When Co2PdGa3 (P4/mmm, No. 123) is calculated with r2SCAN, the magnetisation is 0.25 T and the spin polarisation at Fermi level is 4 %.

We ran r2SCAN on Y2Pt4Al3Ge (P-4m2, No. 115) and found that its shear modulus is 47.6 GPa, its Young's modulus is 129 GPa, its Poisson ratio is 0.35, its density is 10.2 g/cm³, its hydrostatic bulk modulus is 144 GPa and its universal anisotropy index is 0.36.